compound & case & theory & remark & adsorption energy before reaction (negative if bound) [eV] & energy of the separated products relative to the separated reactants [eV] & ΔE from separated reactants to adsorbed products, prior to desorption [eV] \\
\hline
Si(111) with one F on each top Si atom & etch step (*Si)3Si• + Br2(g) → (*Si)3SiBr + Br(g) (the dangling bond taking Br from Br2), 1.15 nm² cell & HSE06-D3(BJ)//r2SCAN+rVV10 with a CCSD(T) cluster correction & not checked against measurements; without the halogen atom's spin-orbit coupling & -0.42 & -1.57 & -1.61 \\